reaction Ru(hfac)2(CO)2* → Ru(hfac)2(CO)* + CO* on Ru(0001) precovered with 5.0 H per nm², 1.59 nm² cell, hfac: hexafluoroacetylacetonate | r2SCAN+rVV10//rev-vdW-DF2 (remark: the same calculation in rev-vdW-DF2 missed its lab check on clean surfaces' barriers; the search may have missed a lower arrangement of the layer) | energy barrier for the surface reaction from the adsorbed initial state 0.38 eV | transition-state destabilisation relative to the clean surface, both energies referenced to the gas (positive = less stable) 0.19 eV
reaction Ir(C2H4)2(Cp)* → Ir(cyclo[CCHCHCHCH])(C2H4)2* + H* on Ir(211) precovered with 1.6 (Cp) per nm², simulation cell of 1.82 nm² in the surface plane | r2SCAN+rVV10//rev-vdW-DF2 (remark: the same calculation in rev-vdW-DF2 missed its lab check on clean surfaces' barriers; an adsorbate's ring lies on the surface, and has nearly left its metal) | energy barrier for the surface reaction from the adsorbed initial state 0.32 eV
conversion of adsorbed CH₃CH(CH₃)OH to adsorbed CH₃C(CH₃)OH plus adsorbed hydrogen on Rh(111) covered beforehand by 1.3 hfac per nm², 1.57 nm² cell, hfac: hexafluoroacetylacetonate | r2SCAN+rVV10//rev-vdW-DF2 (remark: the same calculation in rev-vdW-DF2 missed its lab check on clean surfaces' barriers; the slab's lower magnetic state isn't used) | energy barrier for the surface reaction from the adsorbed initial state 1.03 eV
CHNH₂* → CHNH* + H*, Al/Cu-terminated η2-CuAl(001), axes b < c < a | rev-vdW-DF2 (remark: this method missed its lab check) | energy barrier for the surface reaction from the adsorbed initial state 0.98 eV
reaction Al(N(CH3)2)2(Me-amd)* → Al(N(CH3)2)2* + Me-amd* on Al-terminated NiAl(100), Me-amd: N,N'-dimethylacetamidinate | optB88-vdW//rev-vdW-DF2 (remark: the same calculation in rev-vdW-DF2 missed its lab check; the barrier may be far too high, as the path may not begin at the reactant's lowest pose) | energy barrier for the surface reaction from the adsorbed initial state 0.68 eV | energy of the activated complex relative to the reactant in the gas phase -3.48 eV
the reaction MoOCl3* → MoOCl2* + Cl* on Mo(110) precovered with 10.7 O per nm², 1.12 nm² cell | optB88-vdW//rev-vdW-DF2 (remark: the same calculation in rev-vdW-DF2 missed its lab check on clean surfaces' barriers; the layer rearranges into a higher form than its reference, and a lower one may exist; an adsorbed state may be short-lived; it may split as it lands; a ligand has nearly left the adsorbed molecule; the layer has a lower arrangement that the search missed) | energy barrier for the surface reaction from the adsorbed initial state 0.33 eV
the reaction SiH3CH3* → SiH2CH3* + H* on Ru/Si-terminated CsCl-type RuSi(110) precovered with 8.2 CH3 per nm², 0.97 nm² cell | r2SCAN+rVV10//rev-vdW-DF2 (remark: the same calculation in rev-vdW-DF2 missed its lab check on clean surfaces' barriers; the surface itself rearranges; the layer rearranges into a higher form than its reference, and a lower one may exist) | energy barrier for the surface reaction from the adsorbed initial state 0.33 eV | Ea,rev (from separately adsorbed products) 0.82 eV | energy of the activated complex relative to the reactant in the gas phase 0.01 eV | transition-state destabilisation relative to the clean surface, both energies referenced to the gas (positive = less stable) 1.42 eV
the reaction Ni(tmeda)Cl2* → NiCl2* + tmeda* on Ni/Si-terminated NiSi(111) precovered with 5.2 CH3 per nm², 1.54 nm² cell, tmeda: tetramethylethylenediamine | rev-vdW-DF2 (remark: this method missed its lab check on clean surfaces' barriers; DFT didn't follow the whole path) | energy barrier for the surface reaction from the adsorbed initial state 0.92 eV | energy of the activated complex relative to the reactant in the gas phase 0.31 eV
reaction Hf(cyclo[CCHCHCHCH])CpCl* → HfCpCl* + cyclo[CCHCHCHCH]* on Hf/N-terminated HfN(100) | RPBE//rev-vdW-DF2 | energy barrier for the surface reaction from the adsorbed initial state 1.36 eV
the reaction SiH3CH3* → SiH2CH3* + H* on Si-terminated CoSi2(111) precovered with 5.4 Co per nm², 1.12 nm² cell | RPBE//rev-vdW-DF2 (remark: an adsorbed state may be short-lived; it may split as it lands; the saddle has no imaginary mode on a rigid slab) | energy barrier for the surface reaction from the adsorbed initial state 0.02 eV
reaction Al(C2H5)(Cp)* → Al(C2H5)* + (Cp)* on Al-terminated Ni2Al3(10-11) | r2SCAN+rVV10//rev-vdW-DF2 (remark: the same calculation in rev-vdW-DF2 missed its lab check; an adsorbate's ring lies on the surface, and has nearly left its metal; the saddle has no imaginary mode on a rigid slab) | energy barrier for the surface reaction from the adsorbed initial state 0.06 eV
reaction Al(CH3)(Cp)* → Al(Cp)* + CH3* on Al/Ru-terminated RuAl(110) | rev-vdW-DF2 (remark: this method missed its lab check; an adsorbate's ring lies on the surface, and has nearly left its metal) | energy barrier for the surface reaction from the adsorbed initial state 0.51 eV
the reaction Ni(CH2CHCH2)(Cp)* → Ni(CH2CHCH2)* + (Cp)* on Ni-terminated δ-Ni2Si(100) (axes b < a < c) precovered with 7.6 H per nm², 1.05 nm² cell | optB88-vdW//rev-vdW-DF2 (remark: the same calculation in rev-vdW-DF2 missed its lab check on clean surfaces' barriers; the layer rearranges into a higher form than its reference, and a lower one may exist; an adsorbate's ring lies on the surface, and has nearly left its metal) | energy barrier for the surface reaction from the adsorbed initial state 0.03 eV
reaction AlH3(N(CH3)3)* → AlH3* + N(CH3)3* on Al/Cu-terminated θ-CuAl2(101) | rev-vdW-DF2 (remark: this method missed its lab check; a bond is so stretched that an adsorbate may be little more than its pieces; the barrier may be far too high, as the path may not begin at the reactant's lowest pose; it probably has a faster way to split) | energy barrier for the surface reaction from the adsorbed initial state 0.65 eV
MoO₂Cl₂* → MoO₂Cl* + Cl* on the Si-terminated tetragonal MoSi₂(112) surface with 6.5 CH₃/nm² preadsorbed, simulation cell of 1.24 nm² in the surface plane | r2SCAN+rVV10//rev-vdW-DF2 (remark: the same calculation in rev-vdW-DF2 missed its lab check on clean surfaces' barriers; the surface itself rearranges; the layer rearranges into a higher form than its reference, and a lower one may exist; it may split as it lands; the layer has a lower arrangement that the search missed; may include a further rebuilding of the surface) | energy barrier for the surface reaction from the adsorbed initial state 0.20 eV
the reaction Si2H6* → 2 SiH3* on Si-terminated C54-TiSi2(111) precovered with 10.3 CH3 per nm², 1.36 nm² cell | r2SCAN+rVV10//rev-vdW-DF2 (remark: the same calculation in rev-vdW-DF2 missed its lab check on clean surfaces' barriers; the surface itself rearranges; the layer rearranges into a lower form than its reference; an adsorbed state may be short-lived; the layer has a lower arrangement that the search missed; the barrier may be too high, as the path starts above the reactants' lowest state; the program warned about an electronic state; counts from the reactant's rearranged layer; the top may be too high, as its layer is in a higher form than the reactant's; may include a further rebuilding of the surface; the barrier may be too low, as DFT didn't follow the whole path) | energy barrier for the surface reaction from the adsorbed initial state 3.57 eV